- HfTa3W4 in P4/mmm: PET-OMat-S (machine-learned potential) lowest optical phonon frequency at Γ (imaginary shown as negative) 101.2 cm^-1
- Zn2PdLiTi8 in I4/mmm, No. 139: PET-OMAD-S (machine-learned potential) lowest optical phonon frequency at Γ (imaginary shown as negative) 93.45 cm^-1
- Ca2SnTe3 in P-3m1: DFT-PBEsol lowest optical phonon frequency at Γ (imaginary shown as negative) 59.68 cm^-1
- RbH2I in Pmmn: rev-vdW-DF2 lowest optical phonon frequency at Γ (imaginary shown as negative) -198.2 cm^-1
- CdMnSc2C in P4/mmm, No. 123: DFT-r2SCAN (remark: not the ground state; doubtful) lowest optical phonon frequency at Γ (imaginary shown as negative) 97.11 cm^-1
- Zn2SbTi3O8 in R-3m, No. 166: PET-OMat-S (machine-learned potential) lowest optical phonon frequency at Γ (imaginary shown as negative) -63.86 cm^-1
- CrRu2Rh6 in C2/m: SevenNet-0 (machine-learned potential) lowest optical phonon frequency at Γ (imaginary shown as negative) 69.56 cm^-1
- AuPtCa2 in Amm2, No. 38, +2.4% strain along [100], no Poisson relaxation: DFT-r2SCAN lowest optical phonon frequency at Γ (imaginary shown as negative) 65.62 cm^-1